{"formula": "cyclo[C(CH3)(SiCl3)CHCHCHCH]* → cyclo[C(CH3)(SiCl2)CHCHCHCH]* + Cl* on the Si-terminated HfSi(210) surface (b < c < a setting)", "xc": "harmonic transition-state theory on rev-vdW-DF2", "remark": "this method missed its lab check on barriers", "log10 of the forward rate constant in s⁻¹ at 200 °C": 5.1, "log10 of the forward rate constant in s⁻¹ at 300 °C": 6.5, "log10 of the forward rate constant in s⁻¹ at 400 °C": 7.5, "log10(k_rev/s⁻¹) at 300 °C, per site at unit coverages": -11.4, "log10 of the reaction probability per incident gas molecule at 300 °C": -1.9}
{"formula": "m-hafnium(IV) oxide", "case": "C–Zr complex (C_O–Zr_Hf), charge +1, spin 1/2, on the O site with 3 Hf at a mean 2.08 Å, about C1 symmetry, nucleus: Hf with 7 O at 2.05 to 2.24 Å, 2.99 Å from the atom with the most spin", "xc": "HSE06", "net unpaired spin inside the atomic Voronoi polyhedron [electrons]": 0.009, "d-orbital spin population in the atom's PAW sphere [electrons]": 0.007}
{"formula": "adsorbed CoH(PF3)4 reacting with adsorbed H to give adsorbed Co(PF3)4 plus adsorbed H2 on the Si-terminated (111) surface of CoSi2 precovered with 8.1 H per nm²", "case": "A = 1.49 nm²", "xc": "rev-vdW-DF2", "remark": "the layer has a lower arrangement that the search missed; further bonds break past the saddle", "stretched Co-H bond length in the TS geometry (bond breaking) [Å]": 2.52, "H–H distance of the newly forming bond in the transition structure [Å]": 0.78, "magnitude of the imaginary frequency at the transition state in the rigid-slab approximation [cm-1]": 14, "net QTAIM charge on the adsorbate in the transition state [e]": -0.68, "zero-point energy correction to the forward activation energy [eV]": -0.06}
{"formula": "(101)-oriented α-cristobalite SiO2 with a single-silanol surface concentration of 4.9 × 10¹⁴ cm⁻²", "case": "O atom (in Cl2HOV; bonded to H and V; accepting an H bond from O) of the adsorbed product of the step O-VCl3* + H2O + H2O → O-VCl2(OH)* + HCl + H2O (earlier: VCl4 binds at O-H and loses Cl as HCl), coverage = 0.61/nm2", "xc": "r²SCAN ΔSCF on r²SCAN+rVV10 geometries", "remark": "not checked against measurements; the product may have lower forms", "ΔEB(O 1s) relative to O bound to 2 H in H2O(g) [eV]": -1.99, "initial-state term of ΔEB(O 1s) relative to O attached to 2 H in H2O gas [eV]": 1.13, "final-state effect on the O 1s core-electron binding energy shift from O bonded to 2 H in gaseous H2O [eV]": -3.12}
{"formula": "pre-reaction complex for the gas-phase abstraction reaction VCl4 + SiCl3 → VCl3 + SiCl4", "case": "triplet electronic state", "xc": "PBE0-D3(BJ)//ωB97X-D3(BJ)", "remark": "not checked against measurements", "ΔH(298 K) relative to separated reactants [kJ/mol]": -11.4}
{"formula": "aqueous conversion of [Cr(C6H5O7)(OH)(H2O)2]⁻ (octahedral, quartet, ligand bound by 1 alcohol O and 2 carboxyl O, protonated at carboxyl O) to [Cr(C6H4O7)(H2O)3]⁻ (octahedral, quartet, ligand bound by 1 alcohol O and 2 carboxyl O)", "case": "balanced by liquid water; ligand, in any protonation state: citrate", "xc": "PBE0-D3(BJ)/SMD//B3LYP-D4 with no outer waters", "remark": "not checked against measurements", "Gibbs energy change under standard-state conditions at 25 °C [kJ/mol]": 21.2}
{"formula": "corundum (aluminum(III) oxide)", "case": "Ag interstitial (Ag_i), charge state +2, total spin 1/2, approximate point group Ci (-1)", "xc": "HSE06", "spin population summed over all Ag atoms [electrons]": 0.46, "spin population summed over all Al atoms [electrons]": -0.01, "spin population summed over all O atoms [electrons]": 0.55}
{"formula": "amorphous HfO2/amorphous In3GaZn2O8 heterostructure", "case": "O atom (bonded to 1 H at 1.01 Å, 1 Zn at 1.99 Å and 2 In at 2.21 to 2.29 Å; bonded to the added H; 4.0 Å into the amorphous In3GaZn2O8 from the interface) at interstitial H (charge +1; 3.2 Å into the amorphous In3GaZn2O8 from the interface) in a stack", "xc": "HSE06 ΔSCF", "remark": "atoms' shifts narrowly missed their lab check; one small model of the interface", "ΔBE(O 1s) vs. the interior mean of defect-free amorphous In3GaZn2O8 [eV]": 1.31}